Computed values

DFT (PBEsol) run on MgY3Ir2RhZn2 (No. 38), (010) surface plane, 18.5 Å thick finished: surface energy per unit area = 1.58 J/m²
MVS run on BaV2P2 (I4/mmm) finished: electronic DOS in a window of about ±0.4 eV centered on the Fermi energy = 0.656 states/eV per atom
DFT (r2SCAN) run on W4MoO12 (No. 139) finished: unit-cell parameter a = 7.573 Å, lattice constant c = 7.248 Å
rev-vdW-DF2 run on Ti3TaC2N2 (No. 166) finished: electronic DOS in a window of about ±0.2 eV centered on the Fermi energy = 0.368 states/eV per atom
PET-OMat-S (machine-learned potential) run on In7As6Sb (P1), neutral In vacancy (site 1 of 7), 28-atom cell, from the pure elements finished: defect formation energy = 2.77 eV
DFT (r2SCAN) run on Sc6As3SeS2 (No. 12) finished: unit-cell parameter a = 16.61 Å, lattice parameter b = 3.813 Å, lattice constant c = 7.631 Å
DFT (r2SCAN) run on NiAs-type AlP (No. 194), Li substitutional on Al, site fraction 1/18 finished: electronic DOS in a window of about ±0.4 eV centered on the Fermi energy = 0.274 states/eV per atom
optPBE-vdW run on Ga3AlP3Sb (P3m1), Zn substituting for Al (next to 3 P and 1 Sb), 1 in 6 (remark: doubtful) finished: total spin moment per cell = 0.244 μ_B, highest spin moment of any atom = 0.028 μ_B